Calculated properties

We ran PBEsol on La₂Fe₃CoGe₄ (space group C222) and found that its magnetic moment per atom is 0.00 μ_B/atom.